Simulation summary

compound  case  method  remark  initial-state chemical shift of the La 3d binding energy with respect to the defect-free host, averaged over 2 atoms located 3.2 Å from the center of the defect [eV]  La 3d EB(defective) − EB(pristine) in the initial-state picture for an atom 5.8 Å from the defect centre [eV]
hexagonal La2O3  aluminum–strontium complex (Al_La–Sr_La), in the q = -1 charge state  r²SCAN  such values missed their lab check, which had only other elements  -0.08  -0.20